Simulation summary

Hf1 Mg1 Sc1 (P3m1) | HSE12 | computed band gap: 0.00 eV
low cristobalite (SiO$_{2}$), (100) in-plane biaxial strain of +2%, no out-of-plane cell relaxation | DFT-PBEsol | energy relative to the unstrained cell: 0.778 meV/atom | mean in-plane stress, positive in tension: 0.760 GPa